Computed values

[DFT-PBEsol] MgHf4InN2 in P-6m2, neutral vacant N site (Va_N), 32-atom supercell, referenced to the pure elements: E_form = 4.43 eV
[HSE06+D3(BJ)] In2Te3 in P1, sheet, 1 layer (remark: doubtful: it includes the strain energy of another functional's geometry): formation energy per atom = -0.19 eV/atom
[DFT-PBEsol] WNi2Ru2 in C2/m: average volume per atom = 12.7 Å³ per atom
[DFT-HSE06] BaSr2Fe3O9 in P-3m1: density of states within about 0.4 eV of the Fermi energy = 0.086 states/eV per atom, spin polarization near the Fermi level = 97.66 %, maximum spin magnetic moment on a single atom = 3.673 μ_B, alloy formation enthalpy from the Pm-3m parent compounds BaFeO3 and SrFeO3 = 5.734 meV/atom
[PET-OMat-S (machine-learned potential)] Ti3Cu in Pm-3m, V substituting for Ti, 1 in 24: substitution energy = 0.16 eV
[DFT-r2SCAN] Co2AlSi2 in P-3m1, Cr substituting for Al, 1 in 6: substitution energy = 1.65 eV
[DFT-PBEsol] (001)-oriented NaHF2 surface in Pnnm, 10.3-Å-thick slab: surface energy per unit area = 0.29 J/m²
[DFT-HSE06] GaAlP2 in P2/m, neutral P vacancy (next to 2 Al, 1 Ga and 1 P), 48-atom cell, from the pure elements (remark: doubtful: it includes the strain energy of another functional's geometry): E_form = 3.09 eV
[optPBE-vdW] (10-11)-oriented MgZn2N2 surface in P-3m1, 7.7-Å-thick slab: EA = 3.79 eV
[rMS-RPBEl] ordered Ta0.5Nb0.5WRu2Co4 in I4mm: calculated band gap = 0.00 eV
[DFT-PBEsol] Cd5SSeTe3 in Cm: average volume per atom = 30.8 Å³ per atom
[DFT-PBEsol] BaMg8Al4 in I4/mmm, neutral Ba interstitial, 52-atom cell: density of states within about 0.4 eV of the Fermi energy = 0.432 states/eV per atom
[DFT-HSE06] Pd7Cu2 in C2/m: density of states within about 0.4 eV of the Fermi energy = 0.694 states/eV per atom
[DFT-HSE06] (110)-oriented Co3Ni2Si5 surface in P4/mmm, 5.9-Å-thick slab (remark: doubtful: it includes the strain energy of another functional's geometry): surface energy per unit area = 0.80 J/m²
[DFT-PBEsol] MgZn3Te4, (11-20) film, about 11 Å thick, with S for the outermost Te: EA = 3.41 eV
[DFT-r2SCAN] Y3Ir2Ga9 in C2/m, In on the Ga site (In_Ga) (8-fold site), 1/18 substitution: density of states within about 0.4 eV of the Fermi energy = 0.268 states/eV per atom
[DFT-PBEsol] Fe2Pt2PdNi2 in C2/m: calculated band gap = 0.00 eV
[SCAN+rVV10] (111)-oriented Rh3Sn surface in Pm-3m, 4.5-Å-thick slab: work function φ = 4.72 eV
[DFT-HSE06] LaO2 in P-1 (remark: doubtful: the cell isn't fully relaxed): density of states within about 0.4 eV of the Fermi energy = 0.250 states/eV per atom
[PET-OMat-S (machine-learned potential)] Ag4In in R-3m: average volume per atom = 19.2 Å³ per atom
[N12] CuGa2Te4 in I-42m, neutral H interstitial, 35-atom cell: density of states within about 0.4 eV of the Fermi energy = 0.383 states/eV per atom
[DFT-HSE06] (101)-oriented CaZr4Zn5 surface in P4/mmm, 9.9-Å-thick slab: density of states within about 0.2 eV of the Fermi energy = 0.622 states/eV per atom
[r2SCAN+D3(BJ)-ATM] CaScS2 in R-3m, neutral vacant Ca site (Va_Ca), 28-atom supercell, referenced to the pure elements: E_form = 1.84 eV
[rVV10] 1T-TaS2 in P-3m1, I substituting for S, 5.56% I: density of states within about 0.4 eV of the Fermi energy = 0.350 states/eV per atom